Computed values

With r²SCAN+rVV10 shifted to the HSE06 gap, we obtain for RuS3Cl8 in P-1 a refractive index at 589 nm (at 60° from a) of 2.29, a refractive index at 589 nm (at 35° from b) of 2.32 and a refractive index at 589 nm (at 38° from a) of 2.40.

With r²SCAN+rVV10 shifted to the HSE06 gap, we obtain for SiPBr in Pmn21 a refractive index at 589 nm (along a) of 2.64, a refractive index at 589 nm (along b) of 2.49 and a refractive index at 589 nm (along c) of 2.58.

Calculations on RbCu2(SO4)2(OH)·H2O in Cm with r²SCAN shifted to the HSE06 gap yield a refractive index at 589 nm (at 24° from c) of 1.62, a refractive index at 589 nm (along b) of 1.67 and a refractive index at 589 nm (at 51° from a) of 1.75.

Calculations on Pb2ScSbO6 in C2/c with r²SCAN shifted to the HSE06 gap + spin-orbit coupling yield a refractive index at 589 nm (along b) of 2.41, a refractive index at 589 nm (at 33° from c) of 2.42 and a refractive index at 589 nm (at 53° from a) of 2.43.